Crystal	Space group	System	Method	Remark	Result
Pb2Si2CGe3	Cm	-	DFT-HSE06	-	density of states within about 0.4 eV of the Fermi energy 0.082 states/eV per atom
CuV$_{2}$O$_{4}$	Fd$\bar{3}$m	-	PBEsol+SOC	not the ground state	density of states within about 0.4 eV of the Fermi energy 0.787 states/eV per atom; maximum site-projected spin moment 1.366 μB; maximum absolute local orbital moment 0.030 μB
ordered Ge$_{0.5}$Si$_{0.5}$	I4/mmm	-	DFT-PBEsol	-	density of states within about 0.4 eV of the Fermi energy 0.460 states/eV per atom; ħω_p (directional average) 11.57 eV; ab-plane unscreened plasma frequency 11.56 eV; intraband plasma energy for polarisation parallel to the c axis 11.58 eV; ρ$_{0λ}$ averaged over transport directions 5.382 10⁻¹⁶ Ω m²; (ρλ)_ab 5.368 10⁻¹⁶ Ω m²
FeBe$_{3}$	P4/mmm	+1.6% uniaxial strain along [110]	rev-vdW-DF2	not the ground state	density of states within about 0.4 eV of the Fermi energy 0.553 states/eV per atom; maximum site-projected spin moment 1.058 μB; strain energy E$_{s}$ 1.730 meV atom⁻¹; uniaxial normal stress (compression negative) 3.626 GPa
ordered Zr$_{2}$Se$_{0.5}$S$_{0.5}$	C2/m	-	optB88-vdW	-	density of states within about 0.4 eV of the Fermi energy 0.614 states/eV per atom
Mg$_{8}$Cu$_{2}$AlZn	P422	+0.5% uniaxial strain along [001]	DFT-PBEsol	-	density of states within about 0.4 eV of the Fermi energy 0.365 states/eV per atom; strain energy E$_{s}$ 0.069 meV atom⁻¹; uniaxial normal stress (compression negative) 0.427 GPa
β-Ti$_{3}$Au	Pm$\bar{3}$n	-	WC	-	density of states within about 0.4 eV of the Fermi energy 1.075 states/eV per atom
ordered Mg$_{0.6}$Zn$_{0.3}$Cd$_{0.1}$	Cm	-	rev-vdW-DF2	-	density of states within about 0.4 eV of the Fermi energy 0.330 states/eV per atom